DFT results

When InAlO3 (R3c) is calculated with DFT-r2SCAN, the computed VBM–CBM gap is 3.14 eV.
We ran DFT-HSE06 on AgAl3As2Se2 (P-4m2) and found that its computed VBM–CBM gap is 2.08 eV.
We ran DFT-HSE06 on ZnSnAsP (I212121) and found that its computed VBM–CBM gap is 1.14 eV.
When Ti4Nb2GaAlH2 (C2) is calculated with DFT-r2SCAN, the computed VBM–CBM gap is 0.00 eV.
When WSi2 (Cccm) (no spin) is calculated with DFT-r2SCAN, the computed VBM–CBM gap is 0.00 eV. Experimentally, WSi2 (hexagonal, P6222) has a band gap of 0.4 eV (film, resistivity vs temperature).
When Rb4Ga4Ge19 (P-43n) is calculated with DFT-HSE06, the computed VBM–CBM gap is 1.14 eV.
When TeO2 (Pa-3) is calculated with DFT-r2SCAN, the computed VBM–CBM gap is 1.37 eV. As measured, TeO2 (amorphous) has an optical gap of 3.79 eV (UV optical absorption).
When Ca12Al8Sb15As (Pm) is calculated with DFT-r2SCAN, the computed VBM–CBM gap is 0.33 eV.
When MgBe4Se5 (I-4) is calculated with evGW0, the computed VBM–CBM gap is 4.57 eV.
When ZrNb3O6 (R-3) is calculated with DFT-HSE06, the computed VBM–CBM gap is 1.96 eV.
We ran revTPSS on Ca4MgNi (F-43m) and found that its computed VBM–CBM gap is 0.00 eV.
We ran DFT-r2SCAN on Mg2GeSe4 (Pnma) and found that its computed VBM–CBM gap is 1.85 eV. In the lab, Mg2GeSe4 (Pnma) shows a band gap of 2.02 eV (orthorhombic, single crystal).